Q: What does r2SCAN+D4 give for trigonal Sb4SiSe4 (space group P-3m1, #164)?
A: The mean atomic volume is 27.2 Å³/atom.

Q: What does r2SCAN give for Chevrel-phase Mo6NaSe8?
A: The net spin moment is 0.00 μ_B/atom.

Task: estimate the strained cells' levels (r2SCAN, without spin-orbit coupling) result for tetragonal SnZnK2Te4 (space group I-42m, #121).
Answer: hole deformation potential Ξ_h 0.9 eV

Q: What does a thermal average over PBEsol's bands (fitted to HSE06's, with spin-orbit coupling) give for Cu2Al2Te3S (space group C2)?
A: The hole conductivity effective mass (HSE06 bands) is 0.523 m0.